Computed values

[r2SCAN+rVV10] tetragonal Ru₂KSb₂ (001) surface (I4/mmm): vacuum work function = 2.06 eV
[r²SCAN] tetragonal AlHf₂ (111) surface (I4/mcm): vacuum work function = 3.99 eV
[r²SCAN] hexagonal Al₂Fe₃Ge (101̄2) surface (P6₃/mmc): vacuum work function = 4.15 eV
[r²SCAN] rhombohedral Al₇Ag₂Ca₃ (101̄4) surface (R3̄m): vacuum work function = 3.37 eV
[r²SCAN] monoclinic TiHf₃N (001) surface (C2/m): vacuum work function = 4.01 eV
[r2SCAN+rVV10] monoclinic Tm₅Te₈ (111̄) surface (C2/m): vacuum work function = 5.52 eV
[r²SCAN] monoclinic In₂Tm₁₃ (201) surface (C2/m): vacuum work function = 3.64 eV
[r²SCAN] tetragonal BeIr₅Sc₂B₂ (110) surface (P4/mbm): vacuum work function = 4.30 eV